DFT results

BaAg2In4 (Cmmm); DFT (r2SCAN); unscreened plasma energy of free electrons: 5.63 eV; least unscreened plasma energy over polarisations: 3.64 eV; lowest plasmon: 9.64 eV; plasmonic quality −ε1/ε2 at 633 nm: 0.78; sunlight absorbed by an opaque piece: 27 %; daylight through a 10 nm film: 20 %
Sc$_2$ZrTiO (P4/mmm, tetragonal); DFT (r2SCAN); unscreened plasma energy of free electrons: 2.13 eV; least unscreened plasma energy over polarisations: 1.87 eV; lowest plasmon: 8.32 eV; plasmonic quality −ε1/ε2 at 633 nm: 0.09; sunlight absorbed by an opaque piece: 43 %; daylight through a 10 nm film: 28 %
W$_{12}$SiB$_6$ (Im$\bar{3}$, cubic); DFT (r2SCAN); unscreened plasma energy of free electrons: 2.66 eV; sunlight absorbed by an opaque piece: 42 %; daylight through a 10 nm film: 18 %; mean interband ε2 from 800 to 2500 nm: 49
La$_2$Pd$_2$GeP (P$\bar{6}$m2, hexagonal); DFT (r2SCAN); unscreened plasma energy of free electrons: 3.12 eV; least unscreened plasma energy over polarisations: 1.18 eV; lowest plasmon: 13.76 eV; sunlight absorbed by an opaque piece: 52 %; daylight through a 10 nm film: 40 %; width of hyperbolic range: 0.21 eV
ZrRuAl (Cmcm, orthorhombic); DFT (r2SCAN); unscreened plasma energy of free electrons: 4.72 eV; least unscreened plasma energy over polarisations: 3.86 eV; lowest plasmon: 17.65 eV; sunlight absorbed by an opaque piece: 45 %; daylight through a 10 nm film: 23 %; width of hyperbolic range: 0.00 eV
ScPt (Pnma, orthorhombic); DFT (r2SCAN); unscreened plasma energy of free electrons: 3.74 eV; least unscreened plasma energy over polarisations: 2.97 eV; lowest plasmon: 11.38 eV; sunlight absorbed by an opaque piece: 44 %; daylight through a 10 nm film: 28 %; width of hyperbolic range: 0.00 eV
Ag$_5$Zn (P$\bar{6}$2m, hexagonal); DFT (r2SCAN); unscreened plasma energy of free electrons: 8.35 eV; least unscreened plasma energy over polarisations: 8.11 eV; plasmonic quality −ε1/ε2 at 633 nm: 4.5; sunlight absorbed by an opaque piece: 11 %; daylight through a 10 nm film: 42 %; mean interband ε2 from 800 to 2500 nm: 26
YPdSn$_2$ (P4/nmm, tetragonal); DFT (r2SCAN); unscreened plasma energy of free electrons: 5.28 eV; least unscreened plasma energy over polarisations: 4.23 eV; lowest plasmon: 13.68 eV; plasmonic quality −ε1/ε2 at 633 nm: 1.2; sunlight absorbed by an opaque piece: 29 %; daylight through a 10 nm film: 37 %
MgRuSn$_4$ (I4/mcm, tetragonal); DFT (r2SCAN); unscreened plasma energy of free electrons: 2.65 eV; least unscreened plasma energy over polarisations: 1.75 eV; lowest plasmon: 15.24 eV; sunlight absorbed by an opaque piece: 42 %; daylight through a 10 nm film: 15 %; width of hyperbolic range: 0.07 eV
YNi$_2$As$_2$ (I4/mmm, tetragonal); DFT (r2SCAN); unscreened plasma energy of free electrons: 4.27 eV; least unscreened plasma energy over polarisations: 4.06 eV; lowest plasmon: 17.55 eV; sunlight absorbed by an opaque piece: 45 %; daylight through a 10 nm film: 31 %; width of hyperbolic range: 0.00 eV
ordered Ba$_{0.5}$Ca$_{0.5}$MgGa (P$\bar{3}$m1, trigonal); DFT (r2SCAN); unscreened plasma energy of free electrons: 3.13 eV; least unscreened plasma energy over polarisations: 2.78 eV; lowest plasmon: 10.75 eV; sunlight absorbed by an opaque piece: 46 %; daylight through a 10 nm film: 30 %; width of hyperbolic range: 0.00 eV
La2MgRh5B2 (P4/mbm); DFT (r2SCAN); unscreened plasma energy of free electrons: 3.96 eV; least unscreened plasma energy over polarisations: 3.43 eV; lowest plasmon: 12.70 eV; sunlight absorbed by an opaque piece: 46 %; daylight through a 10 nm film: 30 %; width of hyperbolic range: 0.00 eV
SrSc$_2$Zn$_9$ (R$\bar{3}$m, rhombohedral); DFT (r2SCAN); unscreened plasma energy of free electrons: 4.23 eV; least unscreened plasma energy over polarisations: 3.82 eV; lowest plasmon: 12.04 eV; plasmonic quality −ε1/ε2 at 633 nm: 0.46; sunlight absorbed by an opaque piece: 36 %; daylight through a 10 nm film: 37 %
Sc$_3$NiPd$_2$Al$_3$ (P$\bar{6}$2m, hexagonal); DFT (r2SCAN); unscreened plasma energy of free electrons: 4.49 eV; least unscreened plasma energy over polarisations: 3.73 eV; lowest plasmon: 13.52 eV; plasmonic quality −ε1/ε2 at 633 nm: 0.06; sunlight absorbed by an opaque piece: 41 %; daylight through a 10 nm film: 24 %
Zn$_{12}$Sn (I4/mmm, tetragonal); DFT (r2SCAN); unscreened plasma energy of free electrons: 7.02 eV; least unscreened plasma energy over polarisations: 6.80 eV; lowest plasmon: 12.43 eV; plasmonic quality −ε1/ε2 at 633 nm: 1.6; sunlight absorbed by an opaque piece: 13 %; daylight through a 10 nm film: 10 %
Ba$_2$In$_7$Sn (P$\bar{4}$m2, tetragonal); DFT (r2SCAN); unscreened plasma energy of free electrons: 4.59 eV; least unscreened plasma energy over polarisations: 1.89 eV; lowest plasmon: 10.51 eV; plasmonic quality −ε1/ε2 at 633 nm: 0.11; sunlight absorbed by an opaque piece: 37 %; daylight through a 10 nm film: 18 %
La$_2$PtSn (Amm2, orthorhombic); DFT (r2SCAN); unscreened plasma energy of free electrons: 2.63 eV; least unscreened plasma energy over polarisations: 1.48 eV; lowest plasmon: 12.24 eV; plasmonic quality −ε1/ε2 at 633 nm: 0.12; sunlight absorbed by an opaque piece: 48 %; daylight through a 10 nm film: 31 %
Sc4Ir7Ga6 (Im-3m); DFT (r2SCAN); unscreened plasma energy of free electrons: 2.71 eV; lowest plasmon: 15.72 eV; sunlight absorbed by an opaque piece: 46 %; daylight through a 10 nm film: 23 %; mean interband ε2 from 800 to 2500 nm: 43
MnZn$_2$ (P6/mmm, hexagonal); DFT (r2SCAN); unscreened plasma energy of free electrons: 4.15 eV; lowest plasmon: 13.86 eV; plasmonic quality −ε1/ε2 at 633 nm: 0.06; sunlight absorbed by an opaque piece: 40 %; daylight through a 10 nm film: 24 %; mean interband ε2 from 800 to 2500 nm: 39
ScTi$_2$ZnN (P4/mmm, tetragonal); DFT (r2SCAN); unscreened plasma energy of free electrons: 3.01 eV; least unscreened plasma energy over polarisations: 2.42 eV; lowest plasmon: 14.83 eV; sunlight absorbed by an opaque piece: 49 %; daylight through a 10 nm film: 22 %; width of hyperbolic range: 0.00 eV
Ba$_2$PdGa$_{10}$ (I4/mmm, tetragonal); DFT (r2SCAN); unscreened plasma energy of free electrons: 4.24 eV; least unscreened plasma energy over polarisations: 2.57 eV; lowest plasmon: 12.37 eV; plasmonic quality −ε1/ε2 at 633 nm: 0.07; sunlight absorbed by an opaque piece: 37 %; daylight through a 10 nm film: 20 %
Y$_2$Pd$_5$Ag (I4/mmm, tetragonal); DFT (r2SCAN); unscreened plasma energy of free electrons: 4.22 eV; least unscreened plasma energy over polarisations: 4.14 eV; lowest plasmon: 0.85 eV; width of clear window above plasmon: 0.00 eV; sunlight absorbed by an opaque piece: 48 %; daylight through a 10 nm film: 15 %
SrCu$_3$Ag$_2$ (P6/mmm, hexagonal); DFT (r2SCAN); unscreened plasma energy of free electrons: 5.85 eV; least unscreened plasma energy over polarisations: 4.71 eV; lowest plasmon: 7.51 eV; plasmonic quality −ε1/ε2 at 633 nm: 1.5; sunlight absorbed by an opaque piece: 27 %; daylight through a 10 nm film: 44 %
W3Cr2 (P4/mmm); DFT (r2SCAN); unscreened plasma energy of free electrons: 5.05 eV; least unscreened plasma energy over polarisations: 4.70 eV; sunlight absorbed by an opaque piece: 37 %; daylight through a 10 nm film: 14 %; width of hyperbolic range: 0.00 eV; mean interband ε2 from 800 to 2500 nm: 51
MgCo$_2$Ga$_2$ (P4/mbm, tetragonal); DFT (r2SCAN); unscreened plasma energy of free electrons: 2.12 eV; least unscreened plasma energy over polarisations: 2.03 eV; lowest plasmon: 14.59 eV; sunlight absorbed by an opaque piece: 46 %; daylight through a 10 nm film: 24 %; width of hyperbolic range: 0.00 eV
MnAuSn$_2$ (P$\bar{3}$m1, trigonal); DFT (r2SCAN); unscreened plasma energy of free electrons: 5.10 eV; least unscreened plasma energy over polarisations: 4.20 eV; lowest plasmon: 13.63 eV; plasmonic quality −ε1/ε2 at 633 nm: 0.61; sunlight absorbed by an opaque piece: 30 %; daylight through a 10 nm film: 17 %
La$_5$Pd$_2$Ga (I4/mcm, tetragonal); DFT (r2SCAN); unscreened plasma energy of free electrons: 1.78 eV; least unscreened plasma energy over polarisations: 1.65 eV; lowest plasmon: 11.15 eV; plasmonic quality −ε1/ε2 at 633 nm: 0.45; sunlight absorbed by an opaque piece: 36 %; daylight through a 10 nm film: 27 %
Rh$_2$IrSn$_4$ (C2/m, monoclinic); DFT (r2SCAN); unscreened plasma energy of free electrons: 4.21 eV; least unscreened plasma energy over polarisations: 2.60 eV; lowest plasmon: 15.67 eV; sunlight absorbed by an opaque piece: 48 %; daylight through a 10 nm film: 29 %; width of hyperbolic range: 0.00 eV
HfZn$_2$Ga$_5$ (C2/m, monoclinic); DFT (r2SCAN); unscreened plasma energy of free electrons: 5.88 eV; least unscreened plasma energy over polarisations: 4.47 eV; lowest plasmon: 14.46 eV; plasmonic quality −ε1/ε2 at 633 nm: 0.18; sunlight absorbed by an opaque piece: 31 %; daylight through a 10 nm film: 11 %
YAuBi$_2$ (P4/nmm, tetragonal); r2SCAN+rVV10; unscreened plasma energy of free electrons: 4.71 eV; least unscreened plasma energy over polarisations: 3.56 eV; lowest plasmon: 12.65 eV; plasmonic quality −ε1/ε2 at 633 nm: 0.26; sunlight absorbed by an opaque piece: 34 %; daylight through a 10 nm film: 16 %
Ag$_2$AuZn$_2$ (C2/m, monoclinic); DFT (r2SCAN); unscreened plasma energy of free electrons: 7.74 eV; least unscreened plasma energy over polarisations: 6.85 eV; plasmonic quality −ε1/ε2 at 633 nm: 2.2; sunlight absorbed by an opaque piece: 19 %; daylight through a 10 nm film: 38 %; width of hyperbolic range: 0.00 eV
InGa$_4$Al (C2/m, monoclinic); DFT (r2SCAN); unscreened plasma energy of free electrons: 7.18 eV; least unscreened plasma energy over polarisations: 5.87 eV; lowest plasmon: 13.16 eV; plasmonic quality −ε1/ε2 at 633 nm: 0.95; sunlight absorbed by an opaque piece: 21 %; daylight through a 10 nm film: 13 %